* bare α-quartz SiO2(0001), closed by siloxane bridges, surface Si atom (bonded to 4 O; 0.6 Å below the surface's top heavy atom; one of 14 alike): PBEsol ΔSCF on r2SCAN+rVV10 geometries (remark: its lab check passed, but had no case like this) Si 2p3/2 photoelectron peak position on a vacuum-referenced binding-energy scale calibrated with one experimental line 108.67 eV, ΔBE(Si 2p3/2) vs. the substrate peak -0.06 eV